Simulation summary

Q: What does optPBE-vdW give for a neutral Cr vacancy (site 3 of 5) in Ta2NbCr5N4 [P4mm] (48-atom cell, from the pure elements) (remark: doubtful: it includes the strain energy of another functional's geometry)?
A: The formation energy is 2.68 eV.

Q: What does HSE06 give for a neutral Ni vacancy (V_Ni) (next to 2 Au and 6 Sn) in Sn6CuAu2Ni3 [P-3m1] (36-atom cell, chemical potentials of the pure elements) (remark: doubtful: it includes the strain energy of another functional's geometry)?
A: The formation energy is 0.79 eV.

Q: What does r2SCAN give for a neutral Ti-on-Ta antisite defect (Ti_Ta) in Ta2TiK3O9 [P-3m1] (30-atom cell, chemical potentials of the pure elements)?
A: The formation energy is 2.44 eV.

Q: What does PET-OMat-S (machine-learned potential) give for a neutral Al interstitial (Al_i) in Al3Cu2Ba [P6/mmm] (36-atom cell, chemical potentials of the pure elements) (remark: doubtful: a label or description may not fit the structure that was computed)?
A: The formation energy is 1.67 eV.

Q: What does PET-OMat-S (machine-learned potential) give for a neutral Cu vacancy (V_Cu) in Ga3Cu2Ca [P6/mmm] (36-atom cell, chemical potentials of the pure elements)?
A: The formation energy is 0.38 eV.

Q: What does PET-OMat-S (machine-learned potential) give for a neutral Hg-on-Ti antisite in TiHg2Cd [P4/mmm] (32-atom cell, from the pure elements)?
A: The formation energy is 0.75 eV.

Task: estimate the r2SCAN result for a neutral Rh-on-Co antisite defect (Rh_Co) in CoRhY2C [P4/mmm] (30-atom cell, chemical potentials of the pure elements).
Answer: formation energy -0.38 eV

Task: estimate the TM result for a neutral Sc vacancy (V_Sc) (4-fold site) in Sc5Se4 [I4/m] (27-site supercell, μ_Sc at the Sc-rich limit) (remark: doubtful: it includes the strain energy of another functional's geometry).
Answer: formation energy 1.12 eV